Computed values

the reaction cyclo[C(CH2CH3)CH2CHCHCHCH]* → PhEt* + H* on Mo(111) (PhEt: ethylbenzene) was studied in optB88-vdW//rev-vdW-DF2 (remark: the same calculation in rev-vdW-DF2 missed its lab check), where its activation barrier from the adsorbed reactant equals 0.39 eV.

Within CCSD(T)//ωB97X-D3(BJ), the gas-phase electron-impact dissociative ionization e + AsFBr → AsBr⁺ + F + 2e (remark: not checked against measurements) is found to have a thermochemical threshold energy at 0 K of 13.02 eV.

An F atom (bonded to C, and to Ru of the surface) of intact adsorbed CF2 on adsorbate-free Ru(0001) (0.99 nm⁻² coverage) was studied in r²SCAN+rVV10, where its bond length F-C equals 1.43 Å, its bond length F-Ru (to the surface) equals 2.38 Å and its height above the adsorbate-free surface's top heavy atom equals 2.2 Å.

Tricarbonyl(trimethylenemethane)ruthenium adsorbed on Al2O3 (amorphous, 7.2 surface F per nm²) (surface cell area 1.11 nm²) was studied in r²SCAN+rVV10 (remark: one patch of a glass that a learned potential made; the slab has a lower form), where its change in the cell's dipole moment on adsorption (positive if its positive end points outward) equals 0.54 e Å, its zero-point correction to the adsorption energy equals 0.04 eV and its harmonic entropy of adsorption (250 °C, 1 bar) equals -188 J/(mol K).

Anti-site disordering in Rh2Si (space group Pnma) (long-range order parameter S = 0.74, with 1 fully ordered and 0 fully disordered) was studied in r²SCAN on PBEsol geometries (remark: the perfect host distorts too), where its rough share of the projected density of states at the Fermi level (on Si) equals 2 % and its rough share of the projected density of states at the Fermi level (on Rh) equals 98 %.

Within r2SCAN, an O atom (bonded to 1 In, 1 Ga and 1 Zn; to 1 In, 2 Ga and 1 Zn without the defect; 2.38 Å from the defect) at an O vacancy (charge +2; the missing O was bonded to 1 In, 1 Ga and 2 Zn; nearest metals Zn at 1.6 Å, In at 2.3 Å, Zn at 2.3 Å, Ga at 2.7 Å and In at 3.4 Å) in amorphous InGaZnO4 (cooled at 270 K/ps) (remark: not checked against measurements; a learned potential made the glass; without the cell's charged background, about 0.2 eV higher per unit of positive charge; with the core hole its sign may differ) is found to have an initial-state O 1s binding-energy shift (relative to its element's mean in the defect-free film) of 0.11 eV and an initial-state O 1s binding-energy shift (relative to the same atom without the defect) of -0.22 eV.

TiCl4 on the fluorinated anatase TiO2(101) surface, terminal F 5.2 nm⁻², bridging F 5.2 nm⁻² (adsorbed as the whole molecule, 0.86 per square nanometre) was studied in ωB97M-V//r²SCAN+rVV10 (remark: not checked against measurements), where its adsorption energy (negative if bound) equals -0.40 eV.

the gas-phase reaction Al(CH3CH(CH3)O)(N(CH3)2)2 → AlH(N(CH3)2)2 + CH3C(CH3)O was studied in ωB97M(2)//PBE0-D3(BJ) (remark: the same calculation in ωB97M-V missed its lab check on main-group barriers; the saddle lies below the separated products), where its activation enthalpy at 298 K (one step) equals 154.6 kJ/mol.